Calculated properties

| Formula | Symmetry | Method | Volume [Å³/atom] |
|---|---|---|---|
| Pd4 Sb1 Sn3 Zr4 | #215 | r2SCAN | 21.5 |